First-principles data

bare cubic TaN(100), distorted, butanethiol adsorbed, 1.54 nm² supercell; r2SCAN+rVV10 (remark: a structure isn't fully relaxed; the ideal slab's distortion is peculiar to this cell); shortest distance from the molecule's S to the surface's Ta: 2.63 Å; net Bader charge of the adsorbed molecule: -0.03 e